crystal & space group & method & result \\
\hline
CsKMgPb & P2$_1$/m & r2SCAN & lattice constant a 7.135 Å; lattice constant b 6.664 Å; lattice constant c 7.759 Å \\
ordered Ta$_{0.25}$Nb$_{0.75}$Pt$_2$ & Immm & PET-OMat-S (machine-learned potential) & volume 16.5 Å³ per atom \\
BiGaO$_6$Te & P312 & HSEsol+SOC & mean electron mass 0.58 electron masses \\
Ga$_5$IrTi & P4/mmm & BLYP & energy of formation -0.27 eV per atom \\